{"formula": "Ag3ZnGa12", "sg": "No. 123", "xc": "r2SCAN meta-GGA", "(ρλ)_max (worst transport axis) [×10⁻¹⁶ Ω m²]": 8.51}
{"formula": "Hf", "sg": "P63/mmc", "xc": "r2SCAN meta-GGA", "(ρλ)_max (worst transport axis) [×10⁻¹⁶ Ω m²]": 15.3}